DFT results

Stillinger-Weber (force field) predicts that HgCdSe2 in R3m, no. 160 (remark: without LO-TO splitting) has a maximum zone-center phonon frequency (no LO-TO splitting) of 249 cm-1.
revPBE gives RuCoSi4 in R-3m an average DOS within approximately ±0.2 eV of the Fermi level of 0.322 states/eV per atom.
PBEsol predicts that Cd2MgS3 in Imm2, no. 44 (keeping the MgCd2Se3 lattice) has a static dielectric constant ε_0 of 10.6.
LDA predicts that MnCdS2 in Cm, no. 8 (-1.6% strain applied along the [010] axis) has a net magnetization of 0.00 μ_B/atom.
PET-OMat-S (machine-learned potential) gives NbSiC2 in P3m1, no. 156 a heat of formation of 0.06 eV atom⁻¹.
PBE gives TiPtSi in F-43m an a of 5.897 Å, a theoretical density of 8.781 g/cc and a mean NN distance of 2.553 Å.
PET-OMat-S (machine-learned potential) predicts that ZrHfN2 in P-3m1, no. 164 has an average volume per atom of 11.9 A^3/atom.
PBEsol gives PdPtGeSi in Pmn21, no. 31 an average volume per atom of 15.4 A^3/atom.
SCAN predicts that Cd2SSe in R-3m, no. 166 (keeping the Hg2SSe lattice) (remark: doubtful: so small a gap may close between the k-points) has a calculated energy band gap of 0.09 eV.
PBEsol predicts that NbWO4 in Cmmm has an average volume per atom of 11.3 A^3/atom.
PBE gives TaAg2KS4 in I-42m, no. 121 (remark: doubtful) a m_h* (harmonic average over directions) of 0.863 m_0.
GW (G0W0 from PBE) gives galena (PbS) in Fm-3m, no. 225 a calculated energy band gap of 0.82 eV. Measurements on it find a band gap of 0.41 eV (cubic, 298 K).